Simulation summary

Calculations on CuTiSi (space group No. 62) (r2SCAN structure, axes b < a < c) with r²SCAN + Boltzmann transport with a constant relaxation time (remark: this method missed its lab check on Hall coefficients for a constant mean free path) yield an ordinary R_H at 295 K (H ∥ a, low-field limit, negative if electron-like) of 0.712 ×10⁻¹⁰ m³/C, a low-field Hall coefficient R_0 for H ∥ b at T = 295 K of 5.46 ×10⁻¹⁰ m³/C, a R_H (ordinary, B → 0, B ∥ c, T = 295 K, negative if electron-like) of 2.86 ×10⁻¹⁰ m³/C and a direction-averaged ordinary low-field Hall coefficient R_H at 295 K (negative for electrons) of 3.01 ×10⁻¹⁰ m³/C.
With DFT-PBEsol, we obtain for rutile TiO2 with 4 Al for Ti and 2 O vacancies in 12 formula units (lowest arrangement found, stress-free, space group Pmma, the ideal rutile cell's axes a ≤ b) (remark: the same calculation in PBEsol on the r2SCAN+rVV10 structure missed its lab check) an optical dielectric constant ε_opt (E ∥ a) of 5.00, a b-axis optical permittivity of 5.00 and an electronic (ion-clamped) permittivity along c of 5.94.
Calculations on the reaction Ni(acac)* → Ni* + acac* on Ni(111) (acac: acetylacetonate) with harmonic transition-state theory on r²SCAN+rVV10//rev-vdW-DF2 (remark: the same calculation in rev-vdW-DF2 missed its lab check on barriers) yield a log10 k_fwd (s⁻¹) at 200 °C of 4.8, a log10 k_fwd (s⁻¹) at 300 °C of 6.0, a log10 k_fwd (s⁻¹) at 400 °C of 6.8 and a base-10 logarithm of the per-site reverse rate constant in s⁻¹ at 300 °C and unit coverages of 9.8.
Calculations on Sn substituting for In neighboring an In vacancy defect in IGZO (space group No. 10) (Ga and Zn ordered in rows, charge -1, spin 1/2, on the In site with 6 O at a mean 2.19 Å and the In site with 6 O at a mean 2.19 Å, about C1 symmetry, nucleus: Ga with 5 O at 1.87 to 2.16 Å, 4.8 Å from the atom with the most spin) with hybrid DFT (HSE06) (remark: the isotropic part lacks core polarization) yield a Fermi contact term for ⁶⁹Ga of -3.10 MHz and a Ga-69 dipolar hyperfine constant A_dip (A∥ = A_iso + 2A_dip) of 0.21 MHz.